4H-SiC (P63mc), Zn on C's site, 4H polytype, hexagonal (h) C site, charge +1, 3 unpaired electrons, no free-carrier scattering, 1e20 defects/cm³; HSE06 (partly with r²SCAN force constants) + T-matrix and Boltzmann transport (remark: the same calculation in r2SCAN missed its lab check on dopants that give free carriers; leaves out scattering by the defect's spin or reorientation; from a small supercell, whose images affect the defect strongly); average phonon-defect scattering rate at 2 THz due to the mass difference only: 0.29 ns⁻¹; average phonon-defect scattering rate at 3 THz due to the mass difference only: 1.8 ns⁻¹; average phonon-defect scattering rate at 4 THz due to the mass difference only: 7.8 ns⁻¹; average phonon-defect scattering rate at 6 THz due to the mass difference only: 120 ns⁻¹; average phonon-defect scattering rate at 8 THz due to the mass difference only: 120 ns⁻¹; average phonon-defect scattering rate at 12 THz due to the mass difference only: 56 ns⁻¹
ZnO, Sn atom occupying a Zn lattice site, q = +2, n_def = 1 × 10²⁰ cm⁻³, no scattering by free carriers; r²SCAN + T-matrix and Boltzmann transport (remark: this method missed its lab check on dopants that give free carriers; the change in the bonds probably reaches beyond the atoms calculated); average phonon-defect scattering rate at 1.5 THz due to the mass difference only: 0.93 ns⁻¹; average phonon-defect scattering rate at 2 THz due to the mass difference only: 5.0 ns⁻¹; average phonon-defect scattering rate at 3 THz due to the mass difference only: 22 ns⁻¹; average phonon-defect scattering rate at 4 THz due to the mass difference only: 16 ns⁻¹
alpha-Al2O3 (R-3c), As on O's site, charge -1, no free-carrier scattering, 1e20 defects/cm³; r²SCAN + T-matrix and Boltzmann transport (remark: this method missed its lab check on dopants that give free carriers); average phonon-defect scattering rate at 2 THz due to the mass difference only: 0.39 ns⁻¹; average phonon-defect scattering rate at 3 THz due to the mass difference only: 2.7 ns⁻¹; average phonon-defect scattering rate at 4 THz due to the mass difference only: 14 ns⁻¹; average phonon-defect scattering rate at 6 THz due to the mass difference only: 130 ns⁻¹; average phonon-defect scattering rate at 8 THz due to the mass difference only: 70 ns⁻¹; average phonon-defect scattering rate at 12 THz due to the mass difference only: 30 ns⁻¹
InP, Si atom occupying an In lattice site, q = +1, n_def = 1 × 10²⁰ cm⁻³, no scattering by free carriers; HSE06 (partly with r²SCAN force constants) + T-matrix and Boltzmann transport (remark: the same calculation in r2SCAN missed its lab check on dopants that give free carriers); average phonon-defect scattering rate at 0.5 THz due to the mass difference only: 0.025 ns⁻¹; average phonon-defect scattering rate at 1 THz due to the mass difference only: 0.44 ns⁻¹; average phonon-defect scattering rate at 1.5 THz due to the mass difference only: 2.8 ns⁻¹; average phonon-defect scattering rate at 2 THz due to the mass difference only: 13 ns⁻¹; average phonon-defect scattering rate at 3 THz due to the mass difference only: 72 ns⁻¹
bixbyite In2O3, Cu atom occupying an In lattice site, In(S6) site, q = +2, without phonon-carrier scattering, n_def = 1e20 cm⁻³; r²SCAN + T-matrix and Boltzmann transport (remark: this method missed its lab check on dopants that give free carriers; sensitive to a small gap between the defect's levels); average phonon-defect scattering rate at 0.5 THz due to the mass difference only: 0.0031 ns⁻¹; average phonon-defect scattering rate at 1 THz due to the mass difference only: 0.048 ns⁻¹; average phonon-defect scattering rate at 1.5 THz due to the mass difference only: 0.24 ns⁻¹; average phonon-defect scattering rate at 2 THz due to the mass difference only: 0.84 ns⁻¹; average phonon-defect scattering rate at 3 THz due to the mass difference only: 8.7 ns⁻¹; average phonon-defect scattering rate at 4 THz due to the mass difference only: 20 ns⁻¹
beta-Ga2O3, Si atom occupying a Ga lattice site, Ga tetrahedral site, q = +1, defect density 1e20 cm⁻³, without phonon–carrier scattering; r²SCAN + T-matrix and Boltzmann transport (remark: this method missed its lab check on dopants that give free carriers); average phonon-defect scattering rate at 1.5 THz due to the mass difference only: 0.14 ns⁻¹; average phonon-defect scattering rate at 2 THz due to the mass difference only: 0.49 ns⁻¹; average phonon-defect scattering rate at 3 THz due to the mass difference only: 2.4 ns⁻¹; average phonon-defect scattering rate at 4 THz due to the mass difference only: 12 ns⁻¹; average phonon-defect scattering rate at 6 THz due to the mass difference only: 32 ns⁻¹
MgO, C atom occupying a Mg lattice site, off-centre C configuration, q = +2, n_def = 1 × 10^20 cm^-3, phonon–electron scattering omitted; PBEsol (partly with r²SCAN force constants) + T-matrix and Boltzmann transport (remark: the same calculation in r2SCAN missed its lab check on dopants that give free carriers); average phonon-defect scattering rate at 2 THz due to the mass difference only: 0.024 ns⁻¹; average phonon-defect scattering rate at 3 THz due to the mass difference only: 0.12 ns⁻¹; average phonon-defect scattering rate at 4 THz due to the mass difference only: 0.40 ns⁻¹; average phonon-defect scattering rate at 6 THz due to the mass difference only: 2.1 ns⁻¹; average phonon-defect scattering rate at 8 THz due to the mass difference only: 9.9 ns⁻¹; average phonon-defect scattering rate at 12 THz due to the mass difference only: 14 ns⁻¹
AlAs, Sb atom occupying an Al lattice site, q = +2, n_def = 1 × 10²⁰ cm⁻³, no scattering by free carriers; PBEsol (partly with r²SCAN force constants) + T-matrix and Boltzmann transport (remark: the same calculation in r2SCAN missed its lab check on dopants that give free carriers; from a small supercell, whose images affect the defect strongly); average phonon-defect scattering rate at 0.5 THz due to the mass difference only: 0.034 ns⁻¹; average phonon-defect scattering rate at 1 THz due to the mass difference only: 0.81 ns⁻¹; average phonon-defect scattering rate at 1.5 THz due to the mass difference only: 10 ns⁻¹; average phonon-defect scattering rate at 2 THz due to the mass difference only: 85 ns⁻¹; average phonon-defect scattering rate at 3 THz due to the mass difference only: 28 ns⁻¹; average phonon-defect scattering rate at 4 THz due to the mass difference only: 24 ns⁻¹
zinc-blende BP, Be atom occupying a B lattice site, q = -1, n_def = 1 × 10²⁰ cm⁻³, no scattering by free carriers; PBEsol (partly with r²SCAN force constants) + T-matrix and Boltzmann transport (remark: the same calculation in r2SCAN missed its lab check on dopants that give free carriers); average phonon-defect scattering rate at 1.5 THz due to the mass difference only: 0.00013 ns⁻¹; average phonon-defect scattering rate at 2 THz due to the mass difference only: 0.00040 ns⁻¹; average phonon-defect scattering rate at 3 THz due to the mass difference only: 0.0021 ns⁻¹; average phonon-defect scattering rate at 4 THz due to the mass difference only: 0.0074 ns⁻¹; average phonon-defect scattering rate at 6 THz due to the mass difference only: 0.057 ns⁻¹; average phonon-defect scattering rate at 8 THz due to the mass difference only: 0.21 ns⁻¹
c-BAs, P atom occupying a B lattice site, charge q = 0, n_def = 1×10²⁰ cm⁻³; HSE06 (partly with r²SCAN force constants) + T-matrix and Boltzmann transport (remark: the same calculation in r2SCAN missed its lab check; rough, as its electronic state depends on the k-points; the force constants are rough); average phonon-defect scattering rate at 1.5 THz due to the mass difference only: 0.016 ns⁻¹; average phonon-defect scattering rate at 2 THz due to the mass difference only: 0.054 ns⁻¹; average phonon-defect scattering rate at 3 THz due to the mass difference only: 0.35 ns⁻¹; average phonon-defect scattering rate at 4 THz due to the mass difference only: 1.9 ns⁻¹; average phonon-defect scattering rate at 6 THz due to the mass difference only: 4.4 ns⁻¹; average phonon-defect scattering rate at 8 THz due to the mass difference only: 1.2 ns⁻¹
GaAs, Au atom occupying a Ga lattice site, q = -2, n_def = 1 × 10²⁰ cm⁻³, no scattering by free carriers; r²SCAN + T-matrix and Boltzmann transport (remark: this method missed its lab check on dopants that give free carriers); average phonon-defect scattering rate at 0.5 THz due to the mass difference only: 0.040 ns⁻¹; average phonon-defect scattering rate at 1 THz due to the mass difference only: 1.1 ns⁻¹; average phonon-defect scattering rate at 1.5 THz due to the mass difference only: 24 ns⁻¹; average phonon-defect scattering rate at 2 THz due to the mass difference only: 63 ns⁻¹; average phonon-defect scattering rate at 3 THz due to the mass difference only: 25 ns⁻¹; average phonon-defect scattering rate at 4 THz due to the mass difference only: 9.1 ns⁻¹
diamond (C), B at a substitutional site, uncharged, spin moment 1 μ_B per defect, 1e20 defects per cm³; r²SCAN + T-matrix and Boltzmann transport (remark: this method missed its lab check; leaves out scattering by the defect's spin or reorientation; the change in the bonds probably reaches beyond the atoms calculated; rough, as its electronic state depends on the k-points; the force constants are rough; sensitive to a small gap between the defect's levels); average phonon-defect scattering rate at 4 THz due to the mass difference only: 0.00042 ns⁻¹; average phonon-defect scattering rate at 6 THz due to the mass difference only: 0.0022 ns⁻¹; average phonon-defect scattering rate at 8 THz due to the mass difference only: 0.0074 ns⁻¹; average phonon-defect scattering rate at 12 THz due to the mass difference only: 0.044 ns⁻¹; average phonon-defect scattering rate at 16 THz due to the mass difference only: 0.22 ns⁻¹; average phonon-defect scattering rate at 24 THz due to the mass difference only: 0.98 ns⁻¹
GaInZnO4 (R3m, no. 160), Hf atom occupying an In lattice site, ordered model, q = +1, n_def = 1×10²⁰ cm⁻³, without phonon-carrier scattering; r²SCAN + T-matrix and Boltzmann transport (remark: this method missed its lab check on dopants that give free carriers; the real, disordered material conducts heat much less well); average phonon-defect scattering rate at 0.5 THz due to the mass difference only: 0.0049 ns⁻¹; average phonon-defect scattering rate at 1 THz due to the mass difference only: 0.083 ns⁻¹; average phonon-defect scattering rate at 1.5 THz due to the mass difference only: 0.57 ns⁻¹; average phonon-defect scattering rate at 2 THz due to the mass difference only: 4.2 ns⁻¹; average phonon-defect scattering rate at 3 THz due to the mass difference only: 13 ns⁻¹; average phonon-defect scattering rate at 4 THz due to the mass difference only: 25 ns⁻¹
zinc-blende AlP, Ti atom occupying an Al lattice site, q = +1, n_def = 1 × 10²⁰ cm⁻³, no scattering by free carriers; HSE06 (partly with r²SCAN force constants) + T-matrix and Boltzmann transport (remark: the same calculation in r2SCAN missed its lab check on dopants that give free carriers); average phonon-defect scattering rate at 1 THz due to the mass difference only: 0.021 ns⁻¹; average phonon-defect scattering rate at 1.5 THz due to the mass difference only: 0.13 ns⁻¹; average phonon-defect scattering rate at 2 THz due to the mass difference only: 0.53 ns⁻¹; average phonon-defect scattering rate at 3 THz due to the mass difference only: 7.3 ns⁻¹; average phonon-defect scattering rate at 4 THz due to the mass difference only: 28 ns⁻¹; average phonon-defect scattering rate at 6 THz due to the mass difference only: 18 ns⁻¹
c-BN, Fe atom occupying a B lattice site, charge state 0, 5 unpaired spins, defect concentration 1e20 cm⁻³; r²SCAN + T-matrix and Boltzmann transport (remark: this method missed its lab check; leaves out scattering by the defect's spin or reorientation); average phonon-defect scattering rate at 3 THz due to the mass difference only: 0.34 ns⁻¹; average phonon-defect scattering rate at 4 THz due to the mass difference only: 1.3 ns⁻¹; average phonon-defect scattering rate at 6 THz due to the mass difference only: 12 ns⁻¹; average phonon-defect scattering rate at 8 THz due to the mass difference only: 120 ns⁻¹; average phonon-defect scattering rate at 12 THz due to the mass difference only: 160 ns⁻¹; average phonon-defect scattering rate at 16 THz due to the mass difference only: 69 ns⁻¹
wurtzite AlN (P63mc), Zr on Al's site, neutral, 1 unpaired electron, 1e20 defects/cm³; r²SCAN + T-matrix and Boltzmann transport (remark: this method missed its lab check; leaves out scattering by the defect's spin or reorientation; the change in the bonds probably reaches beyond the atoms calculated; the force constants are rough); average phonon-defect scattering rate at 2 THz due to the mass difference only: 0.81 ns⁻¹; average phonon-defect scattering rate at 3 THz due to the mass difference only: 6.0 ns⁻¹; average phonon-defect scattering rate at 4 THz due to the mass difference only: 38 ns⁻¹; average phonon-defect scattering rate at 6 THz due to the mass difference only: 200 ns⁻¹; average phonon-defect scattering rate at 8 THz due to the mass difference only: 60 ns⁻¹; average phonon-defect scattering rate at 12 THz due to the mass difference only: 63 ns⁻¹
zinc-blende GeSi, Ca atom occupying a Ge lattice site, ordered structure, charge state -2, off-center Ca, free-carrier scattering neglected, defect concentration 1 × 10²⁰ cm⁻³; HSE06 (partly with r²SCAN force constants) + T-matrix and Boltzmann transport (remark: the same calculation in r2SCAN missed its lab check on dopants that give free carriers; from a small supercell, whose images affect the defect strongly; the real, disordered material conducts heat much less well); average phonon-defect scattering rate at 0.5 THz due to the mass difference only: 0.0019 ns⁻¹; average phonon-defect scattering rate at 1 THz due to the mass difference only: 0.031 ns⁻¹; average phonon-defect scattering rate at 1.5 THz due to the mass difference only: 0.17 ns⁻¹; average phonon-defect scattering rate at 2 THz due to the mass difference only: 0.63 ns⁻¹; average phonon-defect scattering rate at 3 THz due to the mass difference only: 6.9 ns⁻¹; average phonon-defect scattering rate at 4 THz due to the mass difference only: 25 ns⁻¹
baddeleyite-type HfO2, H atom occupying an O lattice site, 1×10²⁰ cm⁻³ defects of net charge -1, hydrogen shifted from the triply coordinated oxygen position on relaxation, scattering by free electrons and holes omitted; PBEsol (partly with r²SCAN force constants) + T-matrix and Boltzmann transport (remark: the same calculation in r2SCAN missed its lab check on dopants that give free carriers; the change in the bonds probably reaches beyond the atoms calculated; the host's anharmonic force constants fit less well than usual; rough, as an atom is too loosely held to be harmonic); average phonon-defect scattering rate at 1.5 THz due to the mass difference only: 0.0086 ns⁻¹; average phonon-defect scattering rate at 2 THz due to the mass difference only: 0.025 ns⁻¹; average phonon-defect scattering rate at 3 THz due to the mass difference only: 0.12 ns⁻¹; average phonon-defect scattering rate at 4 THz due to the mass difference only: 0.61 ns⁻¹; average phonon-defect scattering rate at 6 THz due to the mass difference only: 7.4 ns⁻¹; average phonon-defect scattering rate at 8 THz due to the mass difference only: 31 ns⁻¹